Simulation summary

crystal, space group, system, functional, remark, result
Ta2CN, #129, "+3% biaxial strain in the (100) plane, other dimensions held", WC, -, density of states within about 0.2 eV of the Fermi energy 0.382 states/eV per atom; strain energy per atom 43.63 meV atom⁻¹; average of the two in-plane principal stresses (tension taken as positive) 19.70 GPa
NbV3C2N2, Pmm2, on the lattice of NbW3C2N2, DFT-PBEsol, -, density of states within about 0.2 eV of the Fermi energy 0.840 states/eV per atom
YGa3, #221, -, DFT-PBEsol, -, density of states within about 0.2 eV of the Fermi energy 0.401 states/eV per atom; GH 44.96 GPa; Young's modulus (Voigt–Reuss–Hill average) 112.9 GPa; single-crystal elastic constant C11 135.4 GPa; single-crystal elastic constant C12 47.66 GPa; single-crystal elastic constant C44 45.72 GPa
IrPtGe2, #31, at 9 GPa, DFT-r2SCAN, -, density of states within about 0.2 eV of the Fermi energy 0.130 states/eV per atom
TaInSe2, #187, -, DFT-PBE, -, density of states within about 0.2 eV of the Fermi energy 0.454 states/eV per atom; Fermi velocity averaged over the Fermi surface 4.485 10⁵ m/s
ordered InGa0.5Al0.5Se3, #146, "+3% uniaxial strain along [0001], other dimensions held", DFT-r2SCAN, doubtful, density of states within about 0.2 eV of the Fermi energy 0.010 states/eV per atom
Ge2Ga2Te5, #164, +2.4% biaxial strain in the (0001) plane, WC, doubtful, density of states within about 0.2 eV of the Fermi energy 0.388 states/eV per atom
CaIn2Al2, #44, -, DFT-PBEsol, -, density of states within about 0.2 eV of the Fermi energy 0.293 states/eV per atom
δ′-niobium mononitride, #194, +0.8% biaxial strain in the (0001) plane, DFT-PBEsol, -, density of states within about 0.2 eV of the Fermi energy 0.210 states/eV per atom; Fermi velocity averaged over the Fermi surface 4.824 10⁵ m/s; strain energy per atom 3.149 meV atom⁻¹; average of the two in-plane principal stresses (tension taken as positive) 5.824 GPa
TaMoN2, #44, -1.2% uniaxial strain along [010], DFT-PBEsol, -, density of states within about 0.2 eV of the Fermi energy 0.384 states/eV per atom; strain energy per atom 3.338 meV atom⁻¹; longitudinal stress in uniaxial tension (+) or compression (−) -8.620 GPa
MgAl2CGe, #156, at 3 GPa, SCAN, -, density of states within about 0.2 eV of the Fermi energy 0.134 states/eV per atom
AlBNSb, #25, -, PBE+D3(BJ), -, density of states within about 0.2 eV of the Fermi energy 0.244 states/eV per atom; Fermi velocity averaged over the Fermi surface 7.276 10⁵ m/s
RhRu2Ag, #156, -, PW91, -, density of states within about 0.2 eV of the Fermi energy 1.130 states/eV per atom; Fermi velocity averaged over the Fermi surface 3.475 10⁵ m/s
V5C2N3, #166, -, DFT-PBE, -, density of states within about 0.2 eV of the Fermi energy 0.749 states/eV per atom
Ga2NAs, #156, +0.5% biaxial strain in the (10-10) plane, DFT-PBE, -, density of states within about 0.2 eV of the Fermi energy 0.147 states/eV per atom; strain energy per atom 0.442 meV atom⁻¹; average of the two in-plane principal stresses (tension taken as positive) 0.816 GPa
TiCoPt2Al2, #38, -, DFT-PBEsol, -, density of states within about 0.2 eV of the Fermi energy 0.760 states/eV per atom; maximum site-projected spin moment 0.000 μ_B